Relaxed structures from a DFT study of interstitial O near the interface of amorphous HfO2 on amorphous In2O3

They can include metastable forms and reference structures, such as a clean host or a free molecule. Learned potentials proposed many of the starting structures, and made any amorphous part.

A periodic cell (Hf80In104O317, charge -1, net moment 1 μB), relaxed in HSE06:
501
Lattice="11 11 0 -11 11 0 0 0 26.2338" pbc="T T T"
O -0.127 9.503 0.028
O -0.125 20.503 0.037
Hf -3.279 8.129 0.245
O -1.478 7.176 0.307
Hf 7.714 8.123 0.253
O -5.207 9.462 0.291
O 5.776 9.462 0.318
O -1.483 18.176 0.314
O -0.01 4.541 0.409
Hf -5.423 5.511 0.358
O -0.004 15.55 0.407
Hf -5.428 16.503 0.361
O 3.872 6.448 0.532
O 3.879 17.459 0.535
In 1.79 5.672 0.569
In -1.172 11.238 0.639
In 9.83 11.235 0.638
O -9.947 11.853 0.576
O 1.04 11.861 0.581
In 1.797 16.682 0.554
O -3.268 11.856 0.743
O 7.734 11.85 0.753
O 2.714 3.669 0.996
O 2.712 14.677 1.008
O -8.257 9.7 1.107
O 2.726 9.712 1.107
In 0.762 2.901 1.431
In -6.755 8.313 1.376
In 4.207 8.308 1.37
In -5.272 11.35 1.399
In 5.724 11.351 1.416
In 0.756 13.909 1.433
O -4.479 7.136 1.641
O 6.519 7.116 1.638
O -7.216 12.284 1.607
O 3.777 12.287 1.624
O -2.351 9.342 1.698
O 8.639 9.335 1.71
O -1.092 1.957 1.917
In -0.269 8.318 1.905
O -1.101 12.965 1.922
In -0.281 19.323 1.916
In -3.061 13.854 2.043
In 7.949 13.852 2.047
O 1.506 7.216 2.068
O -5.425 15.61 2.134
O 5.579 15.622 2.132
O 1.484 18.206 2.068
In -8.892 11.16 2.452
In 2.101 11.165 2.458
O -4.885 13.022 2.635
O 6.116 13.033 2.634
In -6.804 14.078 2.701
In 4.203 14.086 2.703
O 1.013 4.737 2.903
O 0.993 15.726 2.906
O -2.699 4.709 3.005
O -2.703 15.716 2.988
O 0.227 10.14 3.076
O 0.219 21.156 3.088
O -5.352 10.213 3.244
O 1.362 1.951 3.301
O 5.649 10.231 3.276
O 1.344 12.95 3.304
In -4.406 5.912 3.44
O -6.807 7.597 3.354
O 4.191 7.602 3.355
In -3.518 9.217 3.361
In 7.479 9.224 3.377
In -4.411 16.914 3.438
In -0.826 5.319 3.632
In -0.837 16.331 3.622
O -0.934 7.422 3.745
In 2.358 6.452 3.786
In 2.359 17.459 3.775
O -0.951 18.433 3.753
In -0.711 1.441 3.943
In -0.72 12.464 3.951
O -2.749 13.035 4.11
O 8.256 13.012 4.106
O 3.485 4.529 4.172
O 3.486 15.533 4.164
O -3.788 7.57 4.468
O 7.192 7.574 4.476
O -8.327 10.579 4.505
O 2.672 10.573 4.518
In -4.657 11.973 4.567
In 6.342 11.98 4.57
O -6.647 13.041 4.643
O 4.352 13.039 4.648
In 1.578 3.611 4.669
In 1.584 14.613 4.657
O -0.56 3.416 4.774
In -6.782 9.079 4.839
O -0.56 14.432 4.817
In 4.215 9.074 4.85
O -3.09 10.466 4.94
In 0.8 9.583 5.038
O 7.891 10.456 4.976
In 0.8 20.602 5.061
O 2.237 8.037 5.291
O 2.236 19.052 5.28
O -4.578 5.022 5.404
O -4.578 16.022 5.404
In -2.68 3.568 5.543
In -2.701 14.583 5.546
O 1.265 5.581 5.573
In -2.016 7.498 5.633
O 1.277 16.597 5.552
In -2.032 18.514 5.645
O -0.299 0.46 5.702
O -1.756 5.473 5.687
O -0.294 11.458 5.689
O -1.78 16.486 5.662
In -6.203 14.751 5.805
In 4.796 14.752 5.803
O -5.898 10.72 6.126
In -7.786 11.892 6.117
In 3.203 11.892 6.133
O 5.084 10.731 6.171
O -4.315 13.408 6.213
O 6.687 13.406 6.208
O 1.819 2.543 6.437
O 1.817 13.531 6.41
O -0.627 8.879 6.453
O -0.643 19.89 6.47
O -6.348 7.95 6.603
O 4.643 7.961 6.623
In -1.991 10.521 6.661
In 8.991 10.54 6.691
In -0.236 4.919 7.042
In 2.604 6.719 6.99
In -0.24 15.93 6.977
In 2.618 17.732 6.963
In -4.973 6.36 7.127
In 6.018 6.367 7.128
O 4.187 5.241 7.208
O 7.606 7.844 7.188
O -3.383 7.877 7.169
O 4.173 16.244 7.199
O -1.368 3.081 7.414
O -6.778 13.366 7.438
O 4.211 13.383 7.441
In 0.343 1.55 7.547
In 0.334 12.57 7.521
O -1.358 14.117 7.457
O -9.098 10.888 7.57
O 1.892 10.9 7.614
In -5.244 9.341 7.844
In -4.992 12.369 7.846
In 5.994 12.371 7.838
In 5.701 9.37 7.877
O -3.578 10.773 8.037
O 1.584 5.01 8.138
O 7.392 10.764 8.075
O 1.553 15.98 8.109
O -0.911 6.412 8.344
O -0.949 17.407 8.306
O -0.855 11.082 8.388
O 10.129 11.073 8.409
In 2.948 3.573 8.531
O 1.644 18.663 8.516
O -3.709 5.164 8.556
O 1.678 7.665 8.566
In 0.403 9.264 8.599
In 2.969 14.608 8.551
O -3.745 16.146 8.608
In 0.353 20.258 8.6
O -6.261 10.939 8.937
O 4.684 10.998 8.986
In -2.715 7.163 9.07
O -5.053 7.659 9.077
O 5.941 7.694 9.092
In -2.742 18.143 9.095
In -2.288 3.446 9.336
O 1.5 13.157 9.339
O 1.548 2.105 9.364
In -2.287 14.512 9.361
O 6.611 13.414 9.542
In -8.298 11.279 9.553
In 2.655 11.344 9.611
O -4.369 13.362 9.578
In 0.7 6.021 9.739
O -1.409 8.851 9.684
In 0.689 17.039 9.663
O -1.465 19.864 9.735
O -0.492 4.242 9.903
In -2.347 10.783 9.981
In 8.593 10.782 10.06
O 4.082 15.22 10.133
O -0.556 15.362 10.066
In 6.066 15.515 10.131
O 4.039 4.124 10.164
In -4.974 15.438 10.169
O -9.589 9.911 10.379
O 1.406 9.938 10.439
O -1.729 1.745 10.612
O -1.678 12.795 10.615
O -4.266 9.99 10.758
O 6.623 10.107 10.826
In -5.335 11.767 10.805
In 5.548 11.937 10.807
In 0.428 2.874 11.121
In -5.312 8.002 11.128
In 5.677 7.969 11.128
In 0.363 13.82 11.073
O -3.071 7.296 11.151
O -3.123 18.26 11.183
O -3.152 4.258 11.254
O 3.58 7.401 11.278
O -7.303 11.961 11.278
O 3.58 12.197 11.315
O -3.191 15.24 11.308
O 3.569 18.428 11.261
O 0.445 7.148 11.449
O 0.423 18.124 11.383
O 1.631 4.776 11.501
O 1.706 15.698 11.486
O -5.251 5.906 11.687
O 5.695 5.852 11.698
In -1.315 8.259 11.809
In -1.359 19.235 11.826
In 3.618 5.349 11.92
In 1.997 8.556 11.884
In 3.677 16.403 11.925
In 1.954 19.563 11.86
O -1.96 10.278 12.059
O 8.886 10.193 12.236
In -2.71 13.588 12.429
In 8.326 13.59 12.4
O -4.255 12.186 12.49
O 6.654 12.33 12.471
In -3.334 5.849 12.715
O 0.951 12.54 12.696
O 1.154 1.762 12.769
O -0.779 3.658 12.814
In 0.197 16.45 12.781
In -3.434 16.817 12.811
O -0.74 14.629 12.867
In 0.198 5.501 12.995
In -7.802 13.043 12.954
O -5.18 8.741 13.123
O 5.841 8.69 13.11
In 6.963 10.397 13.14
In 3.04 13.261 13.069
O -6.552 14.616 13.091
O 4.488 14.699 13.082
In -3.78 10.275 13.249
O 0.203 9.063 13.285
In -0.507 11.004 13.317
O -1.536 17.691 13.338
O 0.165 19.935 13.28
O -1.527 6.781 13.377
O -7.93 8.998 13.559
O 3.139 8.979 13.584
In 10.102 10.643 13.865
O -1.744 12.582 14.018
O 9.29 12.569 13.99
O 3.802 5.947 14.069
O 7.256 14.568 14.128
O 3.979 17.053 14.108
O -3.766 14.676 14.174
O 1.706 14.787 14.181
O 1.417 4.117 14.294
O -4.334 6.087 14.525
Hf 4.596 7.839 14.546
O 3.712 11.952 14.53
O -4.691 17.226 14.491
Hf 0.165 2.607 14.557
Hf -6.44 8.052 14.646
O -7.346 11.908 14.597
Hf 0.149 13.641 14.607
O 0.805 17.248 14.604
O 0.742 6.556 14.742
O -2.266 9.342 14.678
In -8.816 10.336 14.81
In 2.279 10.407 14.781
Hf -5.704 15.325 14.8
Hf 5.426 15.334 14.764
O 8.987 9.221 15.022
Hf -0.562 8.091 15.137
O 6.978 11.332 15.132
O -4.094 11.403 15.149
O -10.479 11.492 15.12
O 0.531 11.555 15.108
Hf -0.565 18.676 15.131
Hf 2.326 5.533 15.529
Hf 2.478 16.465 15.492
O -1.293 3.654 15.616
Hf -3.045 13.285 15.604
Hf 7.961 13.271 15.573
O 1.168 8.912 15.746
O -1.259 14.648 15.68
O -4.831 8.443 15.797
O -2.235 17.313 15.833
O 1.066 19.721 15.801
O 3.538 3.869 15.908
O 5.961 8.438 15.855
O 3.633 14.857 15.918
O -7.142 9.728 16.042
O -1.78 6.559 16.245
O 3.325 7.224 16.224
Hf -6.06 11.637 16.176
Hf 4.895 11.612 16.214
O -5.103 13.63 16.206
O 5.929 13.623 16.216
O 3.375 18.168 16.247
O 3.699 9.903 16.274
Hf -3.839 6.872 16.424
O 0.949 2.415 16.548
Hf -2.916 10.124 16.493
O 9.202 11.975 16.546
Hf -4.016 17.93 16.523
O -1.867 11.888 16.589
O 0.934 13.441 16.596
O -5.268 5.376 16.665
Hf 8.179 10.215 16.672
O -5.334 16.344 16.704
O -0.971 9.414 16.917
Hf -1.581 4.752 17.245
O -0.713 17.872 17.166
Hf -8.556 8.608 17.319
Hf 2.34 8.609 17.336
Hf -1.609 15.847 17.256
O -2.953 3.279 17.439
O 1.713 5.067 17.389
O 6.197 10.687 17.438
Hf 0.086 11.786 17.405
O -2.967 14.293 17.449
O 1.806 16.081 17.369
O -0.835 20.843 17.399
Hf 0.121 0.723 17.473
O -4.762 10.705 17.463
Hf 2.56 3.118 17.628
O -7.274 12.213 17.631
O 3.659 12.237 17.646
O -3.181 8.399 17.739
O 7.903 8.428 17.723
Hf 2.59 14.127 17.657
O -9.28 10.477 17.809
O 1.443 10.412 17.995
Hf -4.753 15.015 18.012
Hf 6.252 15.02 17.976
O 0.677 7.515 18.123
O -3.348 5.646 18.23
O -3.379 16.671 18.263
O 1.012 18.603 18.332
O -6.603 14.481 18.55
O 4.417 14.491 18.559
O -0.403 4.457 18.782
Hf -1.033 8.63 18.822
O -2.523 10.401 18.822
O 8.233 10.637 18.841
O -0.368 15.463 18.769
Hf -0.854 19.464 18.856
O 1.517 1.671 18.96
O -0.914 12.554 19.049
O 1.492 12.704 18.952
O -0.892 1.546 19.084
Hf -4.415 9.684 19.122
Hf 6.499 9.713 19.145
O -7.69 9.047 19.178
O 3.209 9.071 19.195
Hf 1.196 5.847 19.343
O 5.838 7.823 19.334
O -5.132 7.85 19.413
Hf -8.019 11.166 19.367
Hf 2.897 11.186 19.387
Hf 1.272 16.8 19.36
O 2.123 3.9 19.631
O 3.133 6.28 19.579
O 2.143 14.885 19.644
O 3.224 17.189 19.666
O -1.943 7.217 19.906
O -5.985 10.782 19.909
O 4.949 10.791 19.913
O -1.997 18.239 19.968
Hf 0.244 2.939 20.133
Hf 0.224 13.95 20.122
O -4.869 15.472 20.098
O 6.169 15.468 20.076
Hf -3.831 6.398 20.208
Hf -3.862 17.42 20.242
O -0.519 9.906 20.285
O -0.542 20.881 20.284
Hf -2.045 11.588 20.444
Hf 8.934 11.597 20.443
Hf -6.955 7.665 20.532
Hf 4.006 7.685 20.501
Hf -6.918 14.674 20.515
Hf 4.108 14.715 20.527
O 0.486 7.445 20.64
O -3.778 12.804 20.626
O 0.426 18.431 20.638
O 7.209 12.806 20.68
O -7.329 12.712 20.804
O 3.662 12.739 20.812
O -3.796 10.239 21.071
O 7.12 10.209 21.116
O 0.285 4.919 21.178
O -9.057 10.73 21.2
O 1.931 10.758 21.224
O 0.299 15.912 21.182
O -2.562 5.143 21.313
O -2.568 16.128 21.3
O -1.401 2.48 21.365
O -1.398 13.466 21.353
O -5.501 6.637 21.514
O 5.468 6.705 21.51
Hf -5.35 11.786 21.554
Hf 5.619 11.798 21.558
Hf 0.842 9.104 21.746
Hf 0.822 20.107 21.748
Hf -1.09 6.538 21.845
Hf -3.564 14.5 21.849
Hf 7.448 14.506 21.867
Hf -1.115 17.53 21.856
O 1.105 2.47 21.991
O 3.202 4.715 21.985
O -3.187 7.582 22.029
O 2.771 8.08 22.044
O 1.092 13.473 22.002
O 3.193 15.708 22.01
O 2.757 19.066 22.029
O -3.206 18.567 22.072
O -5.622 13.854 22.161
O 5.37 13.885 22.165
O -1.669 11.111 22.398
O 9.305 11.109 22.408
O -0.986 8.514 22.663
O -6.73 10.931 22.737
O -1.001 19.512 22.677
O 4.259 10.945 22.758
Hf -8.51 12.067 22.799
Hf 2.488 12.092 22.818
Hf -2.949 9.548 22.896
Hf 8.031 9.55 22.909
Hf 1.324 4.444 23.001
Hf 1.322 15.447 23.012
O -4.538 4.792 23.236
O 0.681 6.465 23.175
O -4.56 15.806 23.193
O 0.684 17.467 23.174
Hf -0.762 1.768 23.285
Hf -0.755 12.776 23.285
Hf -4.541 6.814 23.382
Hf 6.424 6.827 23.401
O -4.21 11.317 23.535
O -2.785 13.774 23.523
O 8.222 13.775 23.541
O -4.85 8.844 23.634
O 6.778 11.324 23.568
Hf -6.572 15.393 23.629
Hf 4.435 15.403 23.64
O 6.138 8.849 23.678
O 1.138 9.027 23.842
O -10.166 11.58 23.804
O 0.837 11.59 23.828
O -7.987 13.811 23.82
O 3.007 13.825 23.843
O 1.138 20.029 23.837
O -1.727 6.249 23.936
O -0.223 3.632 23.999
O 4.517 6.441 23.964
Hf 2.592 7.309 24.011
O -0.232 14.636 24.006
O -1.717 17.247 23.951
O 4.536 17.449 23.954
Hf 2.595 18.309 24.002
O 2.488 5.214 24.501
Hf -5.98 10.303 24.545
O 2.492 16.228 24.516
Hf 5.014 10.316 24.567
Hf -0.538 7.859 24.708
Hf -0.542 18.864 24.711
O -2.431 8.99 24.814
O 8.564 8.993 24.83
O -7.502 8.926 24.916
O 3.488 8.93 24.931
O -7.852 11.445 24.872
O 3.149 11.458 24.89
O -1.624 12.115 25.03
O 9.381 12.116 25.037
Hf -3.551 12.748 25.105
Hf 7.449 12.745 25.118
In -1.575 4.679 25.309
In -1.576 15.687 25.321
O -4.128 6.574 25.417
O -4.13 17.562 25.419
Hf -9.235 10.123 25.541
Hf 1.755 10.141 25.536
O -6.013 14.896 25.524
O 4.983 14.904 25.537
O 1.249 7.318 25.607
O -5.505 12.121 25.598
O 5.491 12.132 25.624
O 1.257 18.34 25.605
In -7.438 13.247 25.883
In 3.563 13.258 25.9
O -3.127 3.569 26.203
O -3.13 14.566 26.195

A periodic cell (Hf80In104O317, charge -2), relaxed in HSE06:
501
Lattice="11 11 0 -11 11 0 0 0 26.2338" pbc="T T T"
O -3.136 3.621 0.014
O -0.142 9.518 0.015
O -3.228 14.693 0.036
O -0.135 20.527 0.052
O -1.468 7.199 0.325
Hf -3.274 8.134 0.278
Hf 7.725 8.136 0.306
O -5.25 9.47 0.335
O -1.48 18.185 0.329
O 0.047 4.572 0.397
Hf -5.39 5.496 0.398
O 4.013 6.402 0.421
O 5.751 9.423 0.358
O -0.027 15.53 0.431
Hf -5.279 16.405 0.418
In 1.874 5.683 0.45
In 1.79 16.659 0.547
O 3.898 17.43 0.547
In -1.208 11.248 0.618
In 9.833 11.27 0.645
O -9.969 11.89 0.582
O 1.022 11.86 0.579
O -3.291 11.907 0.728
O 7.735 11.864 0.763
O 2.749 3.707 0.967
O 2.709 14.668 1.012
O -8.302 9.734 1.094
O 2.7 9.72 1.065
In -6.848 8.312 1.35
In 4.108 8.257 1.318
In 0.785 2.942 1.448
In 5.722 11.324 1.444
In -5.28 11.354 1.426
In 0.752 13.893 1.445
O 6.667 6.986 1.639
O -7.226 12.306 1.611
O 3.772 12.275 1.639
O -4.412 7.085 1.657
O -2.356 9.384 1.699
O 8.634 9.351 1.719
O -1.083 1.993 1.93
In -0.214 8.298 1.893
O -1.102 12.941 1.936
In -0.245 19.323 1.908
O 1.619 7.206 1.992
In -3.057 13.828 2.076
In 7.944 13.854 2.08
O 1.534 18.212 2.057
O -5.432 15.573 2.204
O 5.593 15.598 2.167
In 2.103 11.149 2.46
In -8.894 11.179 2.457
O -4.883 13.004 2.672
O 6.117 13.01 2.652
In -6.811 14.051 2.747
In 4.204 14.07 2.723
O 1.026 4.745 2.931
O 1.018 15.73 2.915
O -2.688 4.696 3.057
O 0.269 10.09 3.089
O -2.697 15.656 3.089
O 0.237 21.15 3.094
O 1.379 1.97 3.305
O -6.792 7.606 3.333
O 4.231 7.585 3.313
O -5.327 10.222 3.287
O 5.678 10.213 3.3
O 1.352 12.936 3.31
In -3.489 9.228 3.38
In 7.51 9.211 3.405
In -4.392 5.91 3.466
In -4.392 16.891 3.486
In -0.814 16.312 3.649
In -0.811 5.315 3.667
O -0.894 7.414 3.731
O -0.934 18.416 3.737
In 2.384 6.427 3.762
In 2.379 17.442 3.781
In -0.705 1.439 3.948
In -0.703 12.436 3.968
O -2.733 12.981 4.129
O 8.263 13.005 4.118
O 3.488 4.521 4.198
O 3.492 15.538 4.179
O -3.755 7.576 4.476
O 7.222 7.561 4.5
O 2.705 10.549 4.51
O -8.296 10.569 4.503
In -4.641 11.953 4.598
In 6.355 11.965 4.59
In 1.578 3.616 4.703
O -6.64 13.034 4.673
O 4.343 13.053 4.651
In 1.595 14.599 4.678
O -0.556 3.405 4.79
In -6.751 9.066 4.844
In 4.273 9.063 4.836
O -0.545 14.406 4.793
O 7.966 10.462 4.949
O -3.075 10.432 4.994
In 0.842 9.564 5.07
In 0.844 20.592 5.058
O 2.287 8.003 5.27
O 2.267 19.024 5.288
O -4.572 5.038 5.421
O -4.563 16.014 5.437
In -2.671 3.569 5.549
In -2.672 14.564 5.541
O 1.246 5.581 5.589
O 1.275 16.571 5.579
O -0.252 0.455 5.695
O -1.744 5.474 5.712
In -2.005 7.498 5.652
O -0.271 11.424 5.702
O -1.734 16.465 5.701
In -1.986 18.491 5.653
In -6.187 14.741 5.834
In 4.812 14.751 5.817
O 5.145 10.765 6.129
In -7.768 11.881 6.136
In 3.236 11.873 6.128
O -5.875 10.726 6.158
O -4.299 13.402 6.22
O 6.687 13.432 6.205
O 1.84 2.532 6.448
O 1.826 13.514 6.435
O -0.604 8.849 6.469
O -0.583 19.864 6.46
O -6.316 7.952 6.61
O 4.719 7.989 6.611
In -1.967 10.502 6.703
In 9.052 10.516 6.669
In 2.611 6.697 6.981
In -0.215 15.88 7.046
In 2.618 17.692 6.987
In -0.242 4.922 7.085
In 6.045 6.361 7.145
O 4.192 5.247 7.203
In -4.966 6.349 7.159
O -3.367 7.836 7.21
O 7.672 7.861 7.203
O 4.196 16.233 7.223
O -1.362 3.074 7.43
O 4.233 13.368 7.439
O -1.34 14.043 7.422
O -6.759 13.361 7.461
In 0.364 1.544 7.55
O -9.064 10.876 7.571
O 1.923 10.863 7.573
In 0.371 12.513 7.557
In -4.972 12.346 7.845
In 6.011 12.343 7.812
In -5.239 9.334 7.872
In 5.827 9.323 7.921
O 7.456 10.786 7.999
O 1.59 4.984 8.146
O -3.56 10.745 8.083
O 1.598 15.964 8.143
O -0.906 6.424 8.389
O -0.823 11.019 8.424
O 10.183 11.044 8.401
O -0.883 17.373 8.354
In 2.965 3.564 8.559
O -3.739 5.124 8.604
O 1.685 7.634 8.558
In 2.967 14.544 8.558
O -3.67 16.1 8.565
O 1.689 18.616 8.564
In 0.41 20.213 8.597
In 0.37 9.19 8.65
O 4.72 10.925 8.901
O -6.246 10.944 8.964
In -2.734 7.119 9.125
O 5.971 7.548 9.054
O -5.063 7.661 9.111
In -2.681 18.1 9.094
In -2.257 14.421 9.343
O 1.544 2.099 9.362
In -2.298 3.421 9.353
O 1.571 13.067 9.382
In 2.708 11.236 9.564
In -8.286 11.281 9.568
O 6.631 13.322 9.559
O -4.353 13.368 9.562
O -1.391 19.818 9.714
In 0.731 5.996 9.761
O -1.434 8.814 9.765
In 0.724 16.974 9.752
O -0.509 4.245 9.919
O -0.461 15.2 9.927
In 8.671 10.738 10.006
O 4.097 4.147 10.143
In -2.341 10.737 10.066
In -4.915 15.466 10.134
O 4.044 15.097 10.193
In 6.028 15.407 10.161
O -9.543 9.884 10.362
O 1.441 9.873 10.437
O 6.713 9.899 10.498
O -1.689 1.728 10.62
O -1.687 12.715 10.615
O -4.307 10.033 10.849
In 5.691 11.68 10.767
In -5.36 11.852 10.81
In 0.378 2.82 11.107
In 5.746 7.949 11.095
In 0.468 13.834 11.144
O -3.141 7.246 11.194
O 3.637 7.393 11.197
In -5.347 7.909 11.166
O -3.046 18.22 11.174
O -3.184 4.179 11.269
O 3.731 11.892 11.291
O -7.33 12.047 11.279
O -3.13 15.235 11.273
O 3.543 18.362 11.289
O 1.661 4.762 11.46
O 0.475 7.157 11.465
O 1.654 15.727 11.539
O 0.397 18.057 11.472
O -5.297 5.801 11.718
O 5.754 5.848 11.688
In -1.321 19.252 11.834
In 3.667 5.353 11.898
In -1.341 8.16 11.884
In 2.063 8.514 11.887
In 1.95 19.538 11.871
In 3.629 16.335 11.969
O 8.911 10.227 12.136
O -2.004 10.141 12.188
In 8.285 13.527 12.417
In -2.644 13.568 12.39
O 6.722 12.114 12.473
O -4.264 12.247 12.495
O 1.075 1.67 12.755
O -0.77 3.631 12.814
In -3.389 5.746 12.785
O 1.197 12.698 12.791
O -0.746 14.614 12.835
In -3.381 16.8 12.786
In 0.217 5.458 12.949
In 3.266 12.954 12.985
In -7.882 13.104 12.986
In 0.198 16.46 13.004
O -5.243 8.677 13.141
O 5.91 8.75 13.058
In -3.945 10.271 13.129
O -6.537 14.605 13.069
O 4.388 14.623 13.147
O 0.247 20.082 13.148
O -1.547 6.622 13.315
In 7.194 10.3 13.427
O 0.253 8.908 13.511
O -1.593 17.821 13.463
O 3.194 8.827 13.609
O -7.944 8.994 13.585
In 10.261 10.809 13.646
In -0.823 10.641 13.82
O 3.898 5.978 14.001
O -1.674 12.501 13.954
O 9.256 12.609 14.042
O -3.711 14.63 14.141
O 7.195 14.605 14.115
O 1.553 4.05 14.201
O 3.87 17.025 14.152
O 1.416 15.066 14.35
O -4.515 6.111 14.535
O -4.602 17.21 14.479
Hf 0.165 2.674 14.585
Hf 4.823 7.835 14.587
O 3.743 11.8 14.608
O -7.357 11.896 14.564
Hf 0.225 13.522 14.575
Hf -6.523 8.025 14.692
O 0.72 17.5 14.747
O 0.719 6.409 14.761
O -2.12 9.229 14.838
O 8.967 9.51 14.812
In 2.307 10.189 14.825
In -8.865 10.365 14.788
Hf -5.626 15.308 14.76
Hf 5.325 15.336 14.813
O 0.503 0.588 15.134
O -4.038 11.261 15.098
O 0.622 11.361 15.169
O 6.948 11.405 15.242
Hf -0.792 18.803 15.261
Hf -0.471 7.921 15.357
Hf 2.436 5.543 15.455
Hf -3.031 13.155 15.507
Hf 2.342 16.514 15.536
Hf 7.974 13.358 15.63
O -1.281 14.413 15.614
O -1.268 3.728 15.652
O -4.92 8.468 15.835
O 6.393 8.454 15.751
O 0.888 19.877 15.796
O 3.604 3.915 15.901
O 3.541 14.855 15.927
O -2.018 6.529 15.997
O 1.338 8.607 16.03
O -1.875 17.076 16.028
O -7.258 9.732 16.082
O 3.975 9.726 16.141
O -5.101 13.523 16.11
O 3.632 7.106 16.216
Hf -6.116 11.578 16.179
Hf 5.017 11.572 16.249
O 5.919 13.65 16.258
O 3.231 18.232 16.291
Hf -3.958 6.877 16.433
O 0.993 2.502 16.526
O -1.774 11.789 16.518
Hf -2.893 10.102 16.551
O 9.102 12.024 16.647
O 0.955 13.287 16.592
O -5.127 16.219 16.638
Hf -3.796 17.873 16.62
O -5.368 5.369 16.712
Hf 8.198 10.192 16.734
O -0.823 9.492 17.076
O -2.169 19.185 17.06
Hf -1.608 15.517 17.24
Hf -1.568 4.943 17.257
O 1.7 5.113 17.281
Hf 2.197 19.633 17.316
O -2.957 3.41 17.438
Hf 2.81 8.551 17.386
O -2.955 14.009 17.406
O 1.701 16.028 17.385
Hf 0.106 0.842 17.473
O 6.251 10.585 17.544
O -4.757 10.717 17.47
Hf 0.171 11.576 17.466
O -0.79 21.049 17.493
Hf 2.562 3.216 17.623
O -7.292 12.2 17.611
O 3.68 12.178 17.616
Hf 2.573 14.096 17.619
O -3.147 8.385 17.722
O -9.331 10.564 17.827
Hf -4.704 14.832 17.928
O -0.396 6.789 17.951
Hf 6.236 15.047 18.017
O 1.689 10.237 18.119
O 0.634 18.475 18.093
O -3.409 5.723 18.271
O -3.228 16.411 18.252
O 6.503 7.647 18.423
O -6.57 14.414 18.499
O 4.39 14.437 18.573
O -0.421 4.26 18.73
O -2.581 10.394 18.836
O -0.381 15.392 18.777
O 2.462 7.175 18.921
Hf -1.169 8.545 18.884
Hf -0.987 19.619 18.935
O 1.519 1.786 18.972
O 8.219 10.073 18.965
O -0.873 12.487 19.042
O 1.53 12.634 18.963
O -0.935 1.491 19.134
O 3.982 9.189 19.06
Hf -4.464 9.672 19.139
Hf 0.956 5.835 19.183
O -7.918 9.065 19.187
O -5.255 7.85 19.326
Hf 1.157 16.817 19.327
Hf 6.245 9.559 19.359
Hf -8.062 11.218 19.361
Hf 3.027 11.249 19.419
O 2.191 4.113 19.559
O 2.101 14.882 19.626
O 3.084 17.254 19.628
O -6.057 10.722 19.904
O 5.064 11.146 19.936
O -2.155 18.323 19.933
O -4.618 15.154 19.99
Hf -4.019 17.364 20.025
Hf 0.208 2.934 20.149
O 4.712 5.852 20.082
O -2.262 7.435 20.081
Hf 0.241 13.911 20.111
O 6.071 15.511 20.108
Hf -3.996 6.437 20.27
O -0.549 9.956 20.272
O 0.24 7.516 20.438
Hf 3.854 7.589 20.378
Hf -2.053 11.565 20.442
Hf -6.792 14.848 20.433
O -0.559 20.979 20.378
Hf -7.077 7.728 20.48
Hf 8.884 11.527 20.464
Hf 4.037 14.718 20.528
O 0.336 18.523 20.562
O -3.78 12.72 20.654
O 7.239 12.877 20.69
O 5.765 8.046 20.774
O -7.297 12.741 20.79
O 3.536 12.806 20.925
O 0.208 4.955 21.126
O -3.854 10.186 21.096
O 0.267 15.952 21.147
O 7.124 10.326 21.196
O 1.969 10.699 21.206
O -9.08 10.788 21.224
O -2.571 16.188 21.194
O -2.602 5.174 21.259
O -1.44 13.493 21.332
O -1.399 2.477 21.39
O -5.613 6.784 21.529
Hf -5.434 11.841 21.507
Hf 0.755 9.124 21.678
Hf 5.679 11.884 21.662
Hf -3.521 14.519 21.729
Hf -1.209 6.588 21.849
Hf -1.221 17.599 21.806
Hf 0.805 20.15 21.769
O 3.119 4.696 21.936
O 2.607 8.026 21.867
Hf 7.44 14.553 21.885
O 1.113 2.534 21.998
O 1.041 13.487 22.012
O 3.154 15.74 22.008
O 2.694 19.112 22.029
O -3.249 7.551 22.21
O -5.607 13.899 22.171
O 5.366 13.921 22.191
O -3.187 18.576 22.201
O -1.711 11.143 22.42
O 9.276 11.158 22.435
O -1.047 8.552 22.657
O -4.69 16.062 22.747
O -1.027 19.564 22.688
O -6.732 10.976 22.764
O 4.266 10.976 22.777
Hf -8.499 12.141 22.785
Hf 2.48 12.105 22.803
Hf 1.288 4.518 22.93
Hf -3.015 9.581 22.932
Hf 8.028 9.582 22.947
Hf 1.262 15.507 22.973
O 0.669 6.546 23.058
O 0.659 17.526 23.124
O -4.601 4.877 23.188
Hf -0.76 1.812 23.293
Hf -0.776 12.811 23.28
Hf -4.682 6.885 23.445
Hf 4.409 4.478 23.514
O 4.46 6.606 23.504
Hf 6.447 6.933 23.479
O -2.795 2.856 23.577
O -4.207 11.355 23.615
O 6.776 11.389 23.633
O -2.861 13.926 23.556
Hf 4.385 15.417 23.647
O -4.909 8.91 23.689
O 6.132 8.923 23.711
O 1.115 9.076 23.782
O -10.162 11.626 23.798
O 0.806 11.628 23.826
O 3.024 13.816 23.841
O -7.96 13.869 23.821
Hf 2.549 7.385 23.892
O 1.095 20.06 23.864
O -0.208 3.673 23.996
O -1.659 6.25 23.972
O -0.253 14.668 23.997
O -1.713 17.247 23.966
O 4.424 17.471 23.97
Hf 2.528 18.337 24.005
O 2.522 5.314 24.424
O 2.42 16.226 24.512
Hf -6.018 10.361 24.583
Hf 4.99 10.354 24.591
Hf -0.56 7.895 24.694
Hf -0.571 18.869 24.713
O -2.447 9.014 24.844
O 3.464 8.947 24.884
O -7.55 8.966 24.926
O 8.55 8.998 24.863
O -7.866 11.504 24.882
O 3.129 11.477 24.895
O -1.648 12.221 25.042
O 9.375 12.173 25.05
Hf -3.595 12.808 25.082
Hf 7.44 12.787 25.148
In -1.552 4.684 25.335
In -1.591 15.682 25.331
O -4.157 6.603 25.423
O -5.933 14.978 25.379
O -4.147 17.572 25.389
O 1.243 7.343 25.544
Hf -9.268 10.197 25.523
Hf 1.721 10.171 25.507
O 4.992 14.919 25.531
O -5.533 12.182 25.64
O 1.211 18.313 25.609
O 5.479 12.144 25.673
In -7.4 13.319 25.854
In 3.566 13.265 25.91
